crystal, space group, system, theory, remark, result
GeSiO4, No. 65, under uniaxial strain of -1.2% in the [001] direction, PBEsol, -, lowest Γ-point phonon frequency excluding acoustic modes (imaginary reported as negative) 177.2 cm-1; mean high-frequency relative permittivity 3.853
TaPtS4, No. 10, -, PBE+D3(BJ), -, lowest Γ-point phonon frequency excluding acoustic modes (imaginary reported as negative) -106.7 cm-1
MgGa2P2, No. 166, -, PBE, -, lowest Γ-point phonon frequency excluding acoustic modes (imaginary reported as negative) 85.41 cm-1
Re5As4, No. 87, -, PET-OMAD-S (machine-learned potential), -, lowest Γ-point phonon frequency excluding acoustic modes (imaginary reported as negative) 103.7 cm-1
Pb2FeO3, No. 71, -, MACE-MPA-0 (machine-learned potential), -, lowest Γ-point phonon frequency excluding acoustic modes (imaginary reported as negative) -150.4 cm-1
YSc2N3, I4/mmm, "+2.4% biaxial strain in the (001) plane, other dimensions held", r²SCAN, -, lowest Γ-point phonon frequency excluding acoustic modes (imaginary reported as negative) 85.51 cm-1
delafossite copper indium oxide, No. 166, "biaxially strained by +2.25% in the (11-20) plane, cell otherwise fixed", PBE, -, lowest Γ-point phonon frequency excluding acoustic modes (imaginary reported as negative) 114.6 cm-1
PbHgSe2, No. 160, -, PBE+D3, -, lowest Γ-point phonon frequency excluding acoustic modes (imaginary reported as negative) 15.46 cm-1
GeSi3O8, No. 71, +3% isotropic strain within the (010) plane, r²SCAN, -, lowest Γ-point phonon frequency excluding acoustic modes (imaginary reported as negative) 181.7 cm-1
CdMnS2, P3m1, -, PET-OMat-S (machine-learned potential), not the ground state, lowest Γ-point phonon frequency excluding acoustic modes (imaginary reported as negative) 49.60 cm-1
WC-type molybdenum phosphide, -, -, SevenNet-l3i5 (machine-learned potential), -, lowest Γ-point phonon frequency excluding acoustic modes (imaginary reported as negative) 331.8 cm-1
In5P2As3, No. 44, -, PET-MAD-S 1.6 (machine-learned potential), -, lowest Γ-point phonon frequency excluding acoustic modes (imaginary reported as negative) 45.27 cm-1